GGA-PBEsol gives a neutral Zr vacancy (V_Zr) in hexagonal Sc2ZrS3 (P6_3/mmc) (supercell size: 36 atoms, reference: pure elements) an energy of formation of 1.43 eV.
GGA-PBEsol predicts that a neutral Y vacancy (next to 5 Au and 2 Pt) in Y4PtAu3 (Pmm2) (32-atom cell, from the pure elements) has an energy of formation of 3.27 eV.
r²SCAN predicts that a neutral H interstitial defect (H_i) in trigonal Ga3BAs4 (P3m1) (supercell size: 32 atoms, reference: pure elements) has an energy of formation of 0.24 eV.
PET-OMat-S (machine-learned potential) predicts that a neutral Sr-on-Cu antisite defect (Sr_Cu) in tetragonal SrCuGe (P4/nmm) (supercell size: 24 atoms, reference: pure elements) has an energy of formation of 1.74 eV.
HSE predicts that a neutral Cr vacancy (V_Cr) in orthorhombic MgCrGaS4 (Imma) (supercell size: 28 atoms, reference: pure elements) (remark: doubtful: it includes the strain energy of another functional's geometry) has an energy of formation of 7.49 eV.
SG4 predicts that a neutral Sn vacancy (V_Sn) (site 5 of 6) in trigonal Sn6GeSi5 (P3m1) (supercell size: 36 atoms, reference: pure elements) (remark: doubtful: it includes the strain energy of another functional's geometry) has an energy of formation of 3.24 eV.
PET-OMat-S (machine-learned potential) gives a neutral Ta vacancy (V_Ta) (site 3 of 3) in monoclinic HfTa3N6 (P2_1/m) (supercell size: 40 atoms, reference: pure elements) an energy of formation of 6.06 eV.
HSE gives a neutral Mg vacancy (V_Mg) (site 4 of 4) in monoclinic Mg4Pt5Sn6 (Cm) (supercell size: 45 atoms, reference: pure elements) (remark: doubtful: it includes the strain energy of another functional's geometry) an energy of formation of 2.49 eV.
r²SCAN gives a neutral Co vacancy (V_Co) in tetragonal NiCo2Te4 (I4_1/amd) (supercell size: 28 atoms, reference: pure elements) an energy of formation of 1.35 eV.
r²SCAN+SOC predicts that a neutral Ge vacancy (V_Ge) in tetragonal LaIr2GeSi (I4mm) (supercell size: 25 atoms, reference: pure elements) (remark: doubtful: it includes the strain energy of another functional's geometry) has an energy of formation of 2.71 eV.
GGA-PBEsol predicts that a neutral Ta vacancy (Vac_Ta) in trigonal TaNb3V2C3 (P3m1) (supercell size: 36 atoms, reference: pure elements) has an energy of formation of 5.04 eV.
HSE gives a neutral O interstitial defect (O_i) in trigonal CsNaHgF6 (P312) (supercell size: 27 atoms, reference: pure elements) (remark: doubtful: it includes the strain energy of another functional's geometry) an energy of formation of -0.29 eV.
HSE gives a neutral Mn vacancy (V_Mn) in triclinic MnCl2Br2 (P-1) (supercell size: 30 atoms, reference: pure elements) (remark: doubtful: it includes the strain energy of another functional's geometry) an energy of formation of 3.87 eV.
GGA-PBEsol gives a neutral Te-on-Sn antisite defect (Te_Sn) in orthorhombic Pb3SnSeTe3 (Pmm2) (supercell size: 32 atoms, reference: pure elements) (remark: doubtful) an energy of formation of 1.38 eV.
GGA-PBEsol predicts that a neutral Ag vacancy (V_Ag) in tetragonal Mg5AgIn4 (P4/mmm) (supercell size: 40 atoms, reference: pure elements) has an energy of formation of 0.73 eV.
GGA-PBEsol gives a neutral Co vacancy (site 2 of 2) in Co3CuAl4 (P4/mmm) (32-atom cell, from the pure elements) an energy of formation of 1.34 eV.